Computed values

compound; space group; method; mean atomic volume [Å³ per atom]
GaInP₂; P3m1, trigonal; SCAN; 22.8
MgNbRh2; Fm-3m; DFT-HSE06; 15.1